First-principles data

## 4H-SiC (P63mc) with Se on 6.25% of the C sites (3.0×10²¹ cm⁻³), periodic array of neutral dopants, site beside 4 Si (hexagonal), at the undoped r2SCAN lattice, site symmetry 3m, no spin-orbit coupling
HSE06 on r2SCAN geometries results
remark: not checked against measurements; the structure may be peculiar to so small a cell; another form is close in energy, and other methods may prefer it
calculated mean energy of the in-gap dopant band (VBM = 0): 1.01 eV
calculated onset of the in-gap impurity band (VBM set to zero): 0.00 eV
calculated top of the impurity band in the band gap, measured from the valence band maximum: 1.64 eV
filling fraction of the dopant-induced band in the gap: 100 %
Se character of the in-gap impurity band: 10 %
weight of the in-gap impurity band on the neighbors of Se: 37 %

## P-doped ZnO (P63mc, 2.78% of Zn sites substituted, 1.2×10²¹ cm⁻³), periodic array of neutral dopants, undoped r2SCAN lattice, site symmetry m, no SOC
DFT-r2SCAN results
remark: not checked against measurements; another form is close in energy, and other methods may prefer it
calculated mean energy of the in-gap dopant band (VBM = 0): 0.50 eV
calculated onset of the in-gap impurity band (VBM set to zero): 0.26 eV
calculated top of the impurity band in the band gap, measured from the valence band maximum: 0.58 eV
filling fraction of the dopant-induced band in the gap: 100 %
P character of the in-gap impurity band: 20 %
weight of the in-gap impurity band on the neighbors of P: 55 %

## S-doped 4H-SiC (P6₃mc, 1.3×10²¹ cm⁻³, 2.78% of C sites substituted), periodic array of neutral dopants, hexagonal site beside 4 Si, at the undoped r2SCAN lattice, site symmetry m, no SOC
DFT-r2SCAN results
remark: not checked against measurements; another form is close in energy, and other methods may prefer it
calculated mean energy of the in-gap dopant band (VBM = 0): 2.04 eV
calculated onset of the in-gap impurity band (VBM set to zero): 1.78 eV
calculated top of the impurity band in the band gap, measured from the valence band maximum: 2.28 eV
filling fraction of the dopant-induced band in the gap: 100 %
S character of the in-gap impurity band: 3 %
weight of the in-gap impurity band on the neighbors of S: 24 %

## hexagonal 2H-MoS2 (P63/mmc) with S sites 2.08% occupied by Ge (7.7×10²⁰ dopants/cm³), bulk layered compound, periodic impurities in the neutral charge state, lattice vectors from r2SCAN+rVV10 before doping, SOC off
TASK on r2SCAN+rVV10 geometries results
remark: not checked against measurements; the valence band edge is ill-defined
calculated mean energy of the in-gap dopant band (VBM = 0): 0.14 eV
calculated onset of the in-gap impurity band (VBM set to zero): 0.06 eV
calculated top of the impurity band in the band gap, measured from the valence band maximum: 0.33 eV
filling fraction of the dopant-induced band in the gap: 0.0 %
Ge character of the in-gap impurity band: 25 %
weight of the in-gap impurity band on the neighbors of Ge: 23 %

## substitutionally Sb-doped MgZnO2 (Pmc21), Sb_Mg on 3.12% of the Mg sites, 6.6×10²⁰ cm⁻³, ordered alloy, periodic dopants in charge state q = 0, undoped lattice parameters from r2SCAN, w/o SOC
LAK on r2SCAN geometries results
remark: not checked against measurements
calculated mean energy of the in-gap dopant band (VBM = 0): 0.74 eV
calculated onset of the in-gap impurity band (VBM set to zero): 0.68 eV
calculated top of the impurity band in the band gap, measured from the valence band maximum: 0.75 eV
filling fraction of the dopant-induced band in the gap: 100 %
Sb character of the in-gap impurity band: 24 %
weight of the in-gap impurity band on the neighbors of Sb: 56 %

## F-43m phase of BP with Cd-for-B substitution at 3.12% of the B positions (doping level 1.3×10²¹ cm⁻³), neutral dopants in a periodic supercell, undoped r2SCAN lattice parameters, without SOC
DFT-r2SCAN results
remark: not checked against measurements; its carriers are neither clearly free nor bound; the valence band edge is ill-defined
calculated mean energy of the in-gap dopant band (VBM = 0): 0.14 eV
calculated onset of the in-gap impurity band (VBM set to zero): -0.07 eV
calculated top of the impurity band in the band gap, measured from the valence band maximum: 0.48 eV
filling fraction of the dopant-induced band in the gap: 76 %
Cd character of the in-gap impurity band: 14 %
weight of the in-gap impurity band on the neighbors of Cd: 30 %

## InGaZnO4 (R3m) with Sb on 25% of the Zn sites (3.1×10²¹ cm⁻³), crystal with Ga and Zn in separate layers, periodic array of neutral dopants, at the undoped r2SCAN lattice, site symmetry 1, no spin-orbit coupling
LAK on r2SCAN geometries results
remark: not checked against measurements; the host is distorted throughout the cell; another form is close in energy, and other methods may prefer it; the valence band edge is ill-defined
calculated mean energy of the in-gap dopant band (VBM = 0): 0.89 eV
calculated onset of the in-gap impurity band (VBM set to zero): 0.34 eV
calculated top of the impurity band in the band gap, measured from the valence band maximum: 1.09 eV
filling fraction of the dopant-induced band in the gap: 100 %
Sb character of the in-gap impurity band: 28 %
weight of the in-gap impurity band on the neighbors of Sb: 54 %

## I-substituted InGaZnO4 (R3m, 2.78% of the O sublattice, 1.4×10²¹ cm⁻³), Ga/Zn layer-ordered crystal, charge-neutral dopants repeated periodically, Ga_1Zn_3-coordinated site, cell at the pristine-host r2SCAN lattice, spin-orbit omitted
HSE06 on r2SCAN geometries results
remark: not checked against measurements; the valence band edge is ill-defined
calculated mean energy of the in-gap dopant band (VBM = 0): 0.20 eV
calculated onset of the in-gap impurity band (VBM set to zero): 0.07 eV
calculated top of the impurity band in the band gap, measured from the valence band maximum: 0.30 eV
filling fraction of the dopant-induced band in the gap: 100 %
I character of the in-gap impurity band: 36 %
weight of the in-gap impurity band on the neighbors of I: 7 %